Simulation summary

Calculations on the Co1 Fe1 Mn1 Ti1 (110) surface (F-43m) with r2SCAN yield a surface energy per unit area of 2.22 J/m^2.
With r2SCAN, we obtain for SrGe2 (P-3m1) a density ρ of 5.08 g/cm^3, a ΔE vs. competing phases of -46 meV per atom, a cohesive energy per atom of 3.76 eV per atom and a N(E_F) of 0.09 per eV per atom.
Calculations on Al1 Hf2 O7 Y1 (Cmcm) with r2SCAN yield a K_0 of 224 GPa.
With r2SCAN, we obtain for BiNb5O15 (P-1) a heat of formation of -2.53 eV per atom.
Calculations on Cd2 Ga4 Ge2 Y3 (P-3m1) with r2SCAN yield an atomic volume of 21.9 Å³/atom.
With r2SCAN, we obtain for Pd5 Sr1 (P6/mmm) a heat of formation of -0.38 eV per atom.
Calculations on the (11-23) surface of Sc2Co3Al (P63/mmc) with r2SCAN yield a surface energy per unit area of 2.01 J/m^2.
With HSEsol, we obtain for Rb3TlCu2Nb2O2Te6 (P21) a heat of formation of -1.01 eV per atom.